First-principles data

nitrided SiO2 on Si(001), Si atom (bonded to 2 N at 1.73 to 1.75 Å and 2 Si at 2.34 to 2.36 Å; bonded to the added N; 1.2 Å into the Si from the interface) at a regular Si-Si bond with added NH (charge 0; 0.8 Å into the Si from the interface) in a stack by PBEsol ΔSCF on HSE06 geometries (remark: atoms' shifts narrowly missed their lab check; one small model of the interface; the frozen core made Si's shifts 12% too large in test molecules) → core-level Si 2p binding-energy shift (relative to the mean line inside the Si without the defect) 0.97 eV, initial-state part of the Si 2p shift (relative to the mean line inside the Si without the defect) 0.47 eV, final-state (screening) part of the Si 2p shift (relative to the mean line inside the Si without the defect) 0.50 eV